| Formula | Case | Theory | Remark | Shortest distance from the molecule's Zr to the surface's N [Å] | Shortest distance from the molecule's Cl to the surface's H [Å] | Elongation of the molecule's most stretched Zr-Cl bond on adsorption [%] | Net Bader charge of the adsorbed molecule [e] |
|---|---|---|---|---|---|---|---|
| amorphous Si3N4 with 4.3 NH2 and 4.3 NH per nm² | ZrCl4 adsorbed, 1.16 nm² cell | r2SCAN+rVV10 | one patch of a glass that a learned potential made; the slab has a lower form | 2.34 | 2.39 | 6 | -0.21 |